DFT results

Cr2Ti2O7 (P-1, triclinic) by HSE06, on the structure from r²SCAN+U, of the electrons alone, at long wavelengths → refractive index 2.315, birefringence 0.133
CuGaS2 (Pca21, orthorhombic) by DFT-r2SCAN → density 4.41 g/cm³, energy above competing phases -64 meV/atom, cohesive energy 3.87 eV/atom [measured: CuGaS2 (chalcopyrite, I-42d): density = 4.35 g/cm³]
Ba2MoO5 (P212121) by DFT-r2SCAN → electronic permittivity 4.31, lowest optical vibration at Γ 39 cm⁻¹, highest vibration at Γ, with the longitudinal shift 830 cm⁻¹, mean frequency of the polar vibrations 126 cm⁻¹
Zn3Be2Te5 (C2), (10-2) surface by DFT-r2SCAN → surface energy 0.36 J/m2
InGe2SbTe6 (R3, rhombohedral) by r²SCAN+rVV10 → shear modulus 15 GPa, Young's modulus 37 GPa
Ba2InSb3Te (Cm) by DFT-r2SCAN → computed band gap 0.26 eV
NaCoGe2O6 (P-31m, trigonal), temperature: 300 by Boltzmann equation in PET-MAD, on a structure that the potential relaxed and DFT didn't → share of the lattice thermal conductivity that is tunnelling between modes at 300 K by the Boltzmann equation in a learned potential 2.85 %, share of the heat-carrying phonons' scattering that is by four-phonon collisions at 300 K by the Boltzmann equation in a learned potential 11.2 %, free path beyond which half of the heat is carried at 300 K by the Boltzmann equation in a learned potential 33.5 nm, lattice thermal conductivity along a at 300 K by the Boltzmann equation in a learned potential 21.10 W/(m K), lattice thermal conductivity along b at 300 K by the Boltzmann equation in a learned potential 21.10 W/(m K), lattice thermal conductivity along c at 300 K by the Boltzmann equation in a learned potential 1.88 W/(m K)
TlNi8F24 (Pm-3, cubic) by DFT-r2SCAN → bulk modulus 63 GPa
Ca2PbZr3O9 (Pnma, orthorhombic) by DFT-HSE06 → computed band gap 4.40 eV
ordered Ta1.5Nb0.5N3 (P63/mcm, hexagonal) by r²SCAN+rVV10 → shear modulus 56 GPa, Young's modulus 155 GPa
(100)-oriented spinel MnRh2O4 surface by DFT-r2SCAN → surface energy 1.66 J/m2
HfSi (Cmcm, orthorhombic) by DFT-r2SCAN → density 10.17 g/cm³, cohesive energy 6.37 eV/atom, states at Fermi level 0.219 per eV per atom [measured: HfSi (Pnma): density = 10.28 g/cm³ (X-ray)]
NiGeO3 (R-3, rhombohedral) by r²SCAN+U+rVV10 → volume 9.6 Å³/atom
Ir4Si (Cmmm, orthorhombic) by DFT-r2SCAN → shear modulus 124 GPa, Young's modulus 327 GPa
ThRu4Sb12 (Im-3), temperature: 300 by DFT-r2SCAN → lattice thermal conductivity in its best direction at 300 K by the Boltzmann equation in r2SCAN 1.07 W/(m K), mean lattice thermal conductivity with one isotope of each element at 300 K by the Boltzmann equation in r2SCAN 1.17 W/(m K), share of the heat-carrying phonons' scattering that is by four-phonon collisions at 300 K by the Boltzmann equation in r2SCAN 14.0 %, free path beyond which half of the heat is carried at 300 K by the Boltzmann equation in r2SCAN 3.6 nm, lattice thermal conductivity along a at 300 K by the Boltzmann equation in r2SCAN 1.07 W/(m K), lattice thermal conductivity along b at 300 K by the Boltzmann equation in r2SCAN 1.07 W/(m K)
MgNbRuIn (F-43m, cubic) by DFT-HSE06 → computed band gap 1.04 eV
K2MgGeO4 (Pca21, orthorhombic) by DFT-r2SCAN → density 3.23 g/cm³, energy above competing phases -12 meV/atom, cohesive energy 4.54 eV/atom
Lu6HfO11 (Cmc21, orthorhombic) by PBE0 → formation energy -3.64 eV/atom
Ti2In5 (P4/mbm, tetragonal) by DFT-r2SCAN → magnetic moment 0.00 μB/atom
(210)-oriented A-site ordered spinel LiGaCr4O8 surface by r²SCAN+U (remark: may be polar) → surface energy 1.73 J/m2
Ta4Co4AlGe3 (P-43m) by DFT-r2SCAN → formation energy -0.38 eV/atom
Y3CuSnS7 (P63, hexagonal) by DFT-r2SCAN → volume 21.4 Å³/atom
ZnAlON (R3m, rhombohedral) by DFT-r2SCAN → magnetic moment 0.00 μB/atom
Ti4Ru7As6 (Im-3m, cubic) by DFT-r2SCAN → formation energy -0.58 eV/atom
RuVO4 (P21, monoclinic) by DFT-r2SCAN → largest atomic moment 0.51 μB, magnetisation 0.00 T, size of the spin polarisation at Fermi level 0.00 %, lead of parallel spins over the best other order -7 meV per magnetic atom
RbZr5N6 (P-3m1, trigonal) by DFT-r2SCAN → bulk modulus 179 GPa
NaBiMo2O6 (Fm-3m, cubic) by r²SCAN, for the best-conducting or the mean polarisation → energy of the lowest plasmon for the best-conducting or the mean polarisation 2.90 eV
PbSn2GeTe4 (Cm, monoclinic) by r²SCAN+rVV10 → lattice thermal conductivity along a at 300 K by the Boltzmann equation in r2SCAN 0.87 W/(m K), lattice thermal conductivity along b at 300 K by the Boltzmann equation in r2SCAN 1.16 W/(m K), lattice thermal conductivity along c at 300 K by the Boltzmann equation in r2SCAN 1.04 W/(m K), free path beyond which half of the heat is carried at 300 K by the Boltzmann equation in r2SCAN 9.5 nm, mean lattice thermal conductivity with one isotope of each element at 300 K by the Boltzmann equation in r2SCAN 1.04 W/(m K), share of the heat-carrying phonons' scattering that is by four-phonon collisions at 300 K by the Boltzmann equation in r2SCAN 12.3 %
Fe2O3 (C2/m, monoclinic), wavelength: 193 by DFT-HSE06 → refractive index at 193 nm on HSE06's bands 1.86, birefringence at 193 nm on HSE06's bands 0.226
Ag2AlO2 (P-3m1) by DFT-r2SCAN → mean ε2 of the transitions between bands from 800 to 2500 nm 6.0, mean absorption of a small sphere in water from 700 to 1350 nm 11.2 μm² per μm³, mean absorption of a small sphere in water from 400 to 700 nm 24.2 μm² per μm³
TlCu3In6GeSe13 (R3), (2-1-13) surface by r²SCAN+rVV10 (remark: perhaps lowered by a distortion) → surface energy 0.54 J/m2
As2Te2S (R-3m, rhombohedral) by DD-RSH-CAM with spin-orbit coupling → computed band gap 0.70 eV